DFT results

CsO [Immm], at 4 GPa | GGA-PBE | first-shell Cs bond distance (max.) 3.005 Å | ΔV/V_0 -12.86 %